1. LaLiCdAs2 (P3m1, no. 156), -1.5% biaxial strain parallel to (0001): PET-OMAD-S (machine-learned potential) volume 23 Å³/atom
2. CuAgMgSiSe2Te2 (C2, no. 5): PET-OMat-S (machine-learned potential) volume 27 Å³/atom
3. La2MgN3 (Immm, no. 71): r2SCAN volume 16 Å³/atom
4. AgAu3O4 (P1, no. 1): PBEsol volume 16 Å³/atom
5. Bi4Te4SeS (P2/m, no. 10), -1.5% strain applied along the [010] axis: rev-vdW-DF2 volume 32 Å³/atom
6. TiBiO3 (R-3c, no. 167): PBEsol volume 12 Å³/atom
7. InGa2Sc3N6 (Amm2): PBEsol volume 13 Å³/atom
8. TaRuW2Mo2 (I4/mmm): r²SCAN+D3(BJ)-ATM volume 16 Å³/atom